DFT results

The interstitial O-O pair in Cu (Fm-3m) (108-site supercell, pair separation 3.73 Å, 1 common host neighbor, each O coordinated by 6 Cu) was studied in DFT-r2SCAN (remark: not checked against measurements), where its binding energy (positive if they attract) equals -0.089 eV.